First-principles data

DFT-PBEsol gives monoclinic NbHfNO3 (P2_1, No. 4) a compression modulus of 231 GPa. MACE-MPA-0 (machine-learned potential) predicts that W2TeO9 (P-3m1) has a compression modulus of 183 GPa. MACE-MPA-0 (machine-learned potential) gives Al4P3As (R3m) a compression modulus of 94 GPa. MACE-MPA-0 (machine-learned potential) gives Ta6TiSiC4 (P-6m2) a compression modulus of 264 GPa.